Calculations on a neutral Al atom on Si's site in hydrogen-terminated Si(110) surface (calculated in a cell of 1.25 square nanometers) with r²SCAN+rVV10 yield a Hirshfeld charge of the Al atom (in the top atomic layer) of 0.13 e, a Hirshfeld charge of the Al atom (in the second atomic layer) of 0.06 e, a Hirshfeld charge of the Al atom (in the third atomic layer) of 0.05 e, a Hirshfeld charge of the Al atom (in the fourth atomic layer) of 0.05 e, a Hirshfeld charge of the Al atom (in the sixth atomic layer) of 0.05 e and a Hirshfeld charge of the Al atom (in the top atomic layer, without that site's H) of 0.21 e.